{"formula": "structurally amorphous Co35Ta65", "case": "quenched from the melt, started from a ferromagnetic spin configuration", "xc": "DFT (PBEsol)", "remark": "a learned potential made the glass", "typical nearest Co–Co distance [Å]": 2.44, "typical nearest-neighbor distance dNN from Co sites to Ta atoms [Å]": 2.41, "typical nearest Ta–Ta distance [Å]": 2.77}